La3Y3InGa2Ge3 in C2
functional: SCAN+rVV10
remark: doubtful: it includes the strain energy of another functional's geometry
mixing enthalpy with respect to Amm2 LaYGaGe and Amm2 LaYInGe: 5.449 meV atom⁻¹